First-principles data

Compound & Symmetry & Case & Theory & Thermoelectric power (TEP) at 600 K with doping of 1e+18 per cubic centimetre [μV/K] & Thermoelectric power (TEP) at 600 K with doping of 1e+19 per cubic centimetre [μV/K] & Thermoelectric power (TEP) at 600 K with doping of 1e+20 per cubic centimetre [μV/K] & Thermoelectric power (TEP) at 600 K with doping of 1e+21 per cubic centimetre [μV/K] \\
\hline
GaCdSm & P-62m & free holes & HSE06 & -23 & -23 & -22 & 32 \\